Calculations on Zn2MoO4(SeO3) [P2_1] with r²SCAN yield an avg. Bader vol. (Zn) of 9.8 Å³, an avg. Bader vol. (Mo) of 10.8 Å³, an avg. Bader vol. (Se) of 15.4 Å³ and an avg. Bader vol. (O) of 15.3 Å³.
With r2SCAN+U, we obtain for U2O2Cl5 [Cmmm] a principal component of the electric field gradient at the oxygen site of 2.65 ×10²¹ V/m², a quadrupole asymmetry parameter for oxygen of 0.03, an absolute value of the nuclear quadrupole coupling constant of oxygen of 1.64 MHz and a maximum oxygen nuclear quadrupole resonance (NQR) frequency of 0.492 MHz.
Calculations on C14H14N4O2 [P-1] with r2SCAN+rVV10 yield a hole effective mass at 21° from the normal to the ac plane of 35 m0.
With r²SCAN, we obtain for Mg10Ag3Au3 [P-62m] a worst-axis resistivity scaling figure of merit ρ0 × λ of 18.7 ×10⁻¹⁶ Ω m².
Calculations on Sr3Fe2RhO9 [P4/mmm] with r2SCAN+U (remark: metallic, and in good metals electrons carry most of the heat) yield a B/G of 1.71, a longitudinal speed of sound of 7.03 km/s, a shear wave velocity of 4.03 km/s, a Debye-averaged speed of sound of 4.48 km/s, a Debye temperature TD of 586 K and a κL,min of 1.6 W m-1 K-1.
Calculations on Zr4PdAg [Cmmm] with r²SCAN yield a 4d-projected local density of states at the Fermi level per eV per zirconium atom of 0.42, a 4d-projected local density of states at the Fermi level per eV per palladium atom of 0.19 and a 4d-projected local density of states at the Fermi level per eV per silver atom of 0.024.
Calculations on YPt5Al2 [I4/mmm] with r²SCAN yield a computed energy gap of 0.00 eV.
With r²SCAN, we obtain for Zr4SnC3 [P63/mmc] an enthalpy of formation of -0.96 eV per atom.
Calculations on ordered ZrPdCuIn0.5Al0.5 [P-4m2] with r²SCAN yield an ε′(633 nm) of -0.20 and an imaginary part of the dielectric function at 633 nm of 13.
With r²SCAN, we obtain for BiOF (bismuth oxyfluoride) [Pnma] a principal component of the electric field gradient at the bismuth site of -49.1 ×10²¹ V/m², a quadrupole asymmetry parameter for bismuth of 0.79, an absolute value of the nuclear quadrupole coupling constant of bismuth of 501 MHz, a maximum bismuth nuclear quadrupole resonance (NQR) frequency of 79.2 MHz, a principal component of the electric field gradient at the oxygen site of -4.61 ×10²¹ V/m² and a quadrupole asymmetry parameter for oxygen of 0.09.
Calculations on RbDyS2 [R-3m] with r2SCAN+rVV10 yield an energy offset between the first and second valence bands of 0.00 eV.
With r2SCAN+rVV10, we obtain for PmPuBr5 [P2_1/m] (remark: 4f levels left out) a convex hull distance ΔE_hull of 0.0 meV per atom, a ρ_calc of 6.10 g/cc and a total moment (4f moments not included) of 6 μB per formula unit.